{"formula": "Al3 Co2 Cu1", "sg": "No. 12", "case": "-2.4% biaxial strain in the (001) plane", "xc": "DFT (PBE)", "longest distance from Al to its first shell of neighbours [Å]": 2.713, "strain normal to the (001) plane [%]": 1.867}
{"formula": "Al1 In2 N3", "sg": "No. 36", "xc": "DFT (PBE)", "longest distance from Al to its first shell of neighbours [Å]": 1.971}
{"formula": "Sc6InAlN8", "sg": "Pmmm", "case": "+1.5% uniaxial strain along [100]", "xc": "DFT (PBE)", "longest distance from Al to its first shell of neighbours [Å]": 2.201, "mean transverse strain [%]": -0.303}
{"formula": "Al1 N5 Sc4", "sg": "No. 71", "xc": "r2SCAN meta-GGA", "longest distance from Al to its first shell of neighbours [Å]": 2.230}
{"formula": "Al1 Ga1 In1 P3", "sg": "No. 44", "case": "-1% biaxial strain in the (001) plane", "xc": "DFT (PBE)", "longest distance from Al to its first shell of neighbours [Å]": 2.393, "strain normal to the (001) plane [%]": 0.953}
{"formula": "Al1 As3 Ga3 P1", "sg": "No. 38", "case": "-0.8% uniaxial strain along [010]", "xc": "DFT (PBE)", "longest distance from Al to its first shell of neighbours [Å]": 2.457, "mean transverse strain [%]": 0.177}
{"formula": "Al1 As2 Ga2 P1", "sg": "No. 6", "case": "-1% biaxial strain in the (001) plane", "xc": "DFT (PBEsol)", "longest distance from Al to its first shell of neighbours [Å]": 2.455, "strain normal to the (001) plane [%]": 0.472}
{"formula": "CoCuAl5", "sg": "Cm", "case": "+2.4% uniaxial strain along [010]", "xc": "r2SCAN meta-GGA", "longest distance from Al to its first shell of neighbours [Å]": 3.027, "mean transverse strain [%]": -0.583}
{"formula": "Al3 Cu3 Ru4", "sg": "No. 12", "case": "+3% biaxial strain in the (001) plane", "xc": "r2SCAN meta-GGA", "remark": "doubtful: two programs disagree under PBEsol", "longest distance from Al to its first shell of neighbours [Å]": 3.064}
{"formula": "Al3 As2 In3 P1 Sb3", "sg": "No. 8", "case": "at 1.5 GPa", "xc": "DFT (PBEsol)", "longest distance from Al to its first shell of neighbours [Å]": 2.664, "change in volume [%]": -2.562}
{"formula": "Al1 B3 N4", "sg": "No. 44", "xc": "PBE+D3(BJ)", "longest distance from Al to its first shell of neighbours [Å]": 1.697}
{"formula": "Al2B2N3P", "sg": "Pmm2", "xc": "rev-vdW-DF2", "longest distance from Al to its first shell of neighbours [Å]": 1.950}
{"formula": "Al1 As1 Ga1 Sb1", "sg": "No. 25", "xc": "DFT (PBE)", "longest distance from Al to its first shell of neighbours [Å]": 2.659}
{"formula": "Al1 As2 Ga3 Sb2", "sg": "No. 25", "xc": "r2SCAN meta-GGA", "longest distance from Al to its first shell of neighbours [Å]": 2.634}
{"formula": "Al3 Ga1", "sg": "No. 12", "case": "+1.5% biaxial strain in the (001) plane", "xc": "DFT (PBE)", "longest distance from Al to its first shell of neighbours [Å]": 2.980, "strain normal to the (001) plane [%]": -1.255}
{"formula": "GaAl3P3As", "sg": "Cm", "case": "-1% biaxial strain in the (001) plane", "xc": "DFT (PBEsol)", "longest distance from Al to its first shell of neighbours [Å]": 2.434, "strain normal to the (001) plane [%]": 0.822}
{"formula": "Al2 Ga1 In2 N8 Y3", "sg": "No. 8", "case": "-2.4% uniaxial strain along [100]", "xc": "DFT (PBEsol)", "longest distance from Al to its first shell of neighbours [Å]": 2.198, "mean transverse strain [%]": 0.419}
{"formula": "Al5 As7 Ga1 In1", "sg": "No. 8", "case": "-2% uniaxial strain along [010]", "xc": "DFT (PBE)", "longest distance from Al to its first shell of neighbours [Å]": 2.500, "mean transverse strain [%]": 0.481}
{"formula": "Ag3 Al5 Cu4", "sg": "No. 35", "case": "at 20 GPa", "xc": "DFT (PBEsol)", "longest distance from Al to its first shell of neighbours [Å]": 3.073, "change in volume [%]": -12.24}
{"formula": "Ag1 Al3 Li2 O6", "sg": "No. 12", "case": "-2.4% biaxial strain in the (001) plane", "xc": "DFT (PBE)", "longest distance from Al to its first shell of neighbours [Å]": 2.065, "strain normal to the (001) plane [%]": 2.112}
{"formula": "Al1 Ga3 N4", "sg": "No. 6", "case": "at 16 GPa", "xc": "DFT (PBEsol)", "longest distance from Al to its first shell of neighbours [Å]": 1.859, "change in volume [%]": -6.815}
{"formula": "Al4 Ga1 P5", "sg": "No. 8", "case": "+1% biaxial strain in the (001) plane", "xc": "DFT (PBEsol)", "longest distance from Al to its first shell of neighbours [Å]": 2.383, "strain normal to the (001) plane [%]": -0.818}
{"formula": "Al4 Cu2 Ni1 Pt1", "sg": "No. 47", "case": "+1% biaxial strain in the (001) plane", "xc": "DFT (PBEsol)", "longest distance from Al to its first shell of neighbours [Å]": 3.043, "strain normal to the (001) plane [%]": -1.453}
{"formula": "Al5 Ga1 P2 Sb4", "sg": "No. 8", "case": "+4.5% uniaxial strain along [010]", "xc": "DFT (PBEsol)", "longest distance from Al to its first shell of neighbours [Å]": 2.682, "mean transverse strain [%]": -1.195}